{"formula": "amorphous Si44N62H26 (a model of SiN:H at 20 at.% H concentration)", "case": "reaction Si-H + H2O → Si-OH + H2 of one molecule with one Si-H bond, at one 1.48 Å bond picked as typical, with the attacked Si bonded to H at 1.48, N at 1.74, N at 1.75 and N at 1.78 Å, and the leaving H to 1 Si, in the product", "xc": "r²SCAN+rVV10", "remark": "the glass is a bond-switching model", "distance from the attacked Si to the molecule's O [Å]": 1.63}